Computed values

Ac2BaBi2S (P-3m1) / optB86b-vdW / volume: 37.4 Å³ per atom
Cl4MnNi (Fdd2) / r2SCAN / volume: 20.5 Å³ per atom